Calculated properties

baddeleyite (zirconia), nitrogen–chlorine complex (N_O–Cl_O), charge state 0, at two O sites coordinated by 3 Zr at 2.05–2.16 Å and 4 Zr at 2.15–2.27 Å, respectively; r2SCAN meta-GGA (remark: such values missed their lab check); initial-state O 1s binding-energy shift from the perfect crystal (one atom 3.9 Å from the defect's centre, the 2nd highest in value of 3 sorts there): -0.04 eV; initial-state O 1s binding-energy shift from the perfect crystal (one atom 3.9 Å from the defect's centre, the highest in value of 3 sorts there): 0.04 eV; initial-state O 1s binding-energy shift from the perfect crystal (one atom 4.5 Å from the defect's centre): 0.21 eV; initial-state O 1s binding-energy shift from the perfect crystal (one atom 4.7 Å from the defect's centre): 0.22 eV; initial-state O 1s binding-energy shift from the perfect crystal (one atom 5.3 Å from the defect's centre): 0.40 eV
α-cristobalite SiO₂(101) with 4.9 Q³ silanols/nm², adsorbed product of the step O-HfCl2(OH)* + H2O → O-HfCl(OH)2* + HCl (earlier: HfCl4 binds at O-H and loses Cl as HCl, then H2O replaces the grafted group's Cl with OH, releasing HCl), coverage 0.61 × 10¹⁴ cm⁻²; r2SCAN on r2SCAN+rVV10 geometries (remark: the product may have lower forms); shift of the vacuum level by the adsorbate (relative to the adsorbate-free surface): -0.34 eV
gas-phase reaction GaCl3(CO) → GaCl3 + CO; ωB97M(2)//PBE0-D3(BJ) (remark: this method missed its lab check); bond dissociation enthalpy at 298 K: 30.4 kJ/mol
gaseous Ga(vinyl)3, name: trivinylgallium; ωB97M-V//ωB97X-D3(BJ); C 2p share of the orbital emptied by vertical ionization: 62 %; H 1s share of the orbital emptied by vertical ionization: 17 %; Ga 4p share of the orbital emptied by vertical ionization: 12 %; C 2s share of the orbital emptied by vertical ionization: 6 %; root-mean-square radius of the orbital emptied by vertical ionization: 2.1 Å
beta-silicon nitride, oxygen interstitial, neutral, defect concentration 1 × 10²⁰ cm⁻³; r2SCAN + T-matrix and Boltzmann transport (remark: this method missed its lab check; this method makes the pure crystal's conductivity far too high); mean phonon-defect scattering rate from the force-constant change alone (2 THz): 0.11 ns⁻¹; mean phonon-defect scattering rate from the force-constant change alone (3 THz): 2.6 ns⁻¹; mean phonon-defect scattering rate from the force-constant change alone (4 THz): 2.0 ns⁻¹; mean phonon-defect scattering rate from the force-constant change alone (6 THz): 15 ns⁻¹; mean phonon-defect scattering rate from the force-constant change alone (8 THz): 44 ns⁻¹; mean phonon-defect scattering rate from the force-constant change alone (12 THz): 57 ns⁻¹
the reaction AlFI2* → AlFI* + I* on Al-terminated γ-TiAl(110); r2SCAN+rVV10//rev-vdW-DF2 (remark: this method puts whole depositions too far uphill; the slab's lower magnetic state isn't used); reaction energy (each species adsorbed separately): 0.20 eV
gaseous FeH(CO)2, name: dicarbonylhydridoiron; ωB97M-V without VV10//ωB97X-D3(BJ) (remark: not checked against measurements; a ground state's spin is unsure); mean static electronic polarizability: 10.6 Å³
SiO2 on the polar faces of 4H-SiC (model 3), Si atom (bonded to 4 O at 1.59 to 1.62 Å; 4.3 Å into the amorphous SiO2 from the interface at the Si face (0001) of 4H-SiC) in a stack; HSE06 hybrid DFT (remark: one small model of the interface); intrinsic-atomic-orbital (IAO) charge of Si (ground state): 1.84 e